Calculated properties

When W2MoN3 (P3m1) (+1% biaxial strain in the (0001) plane) is calculated with DFT (PBE), the ε⊥ (normal to the (0001) plane) is -0.707 %.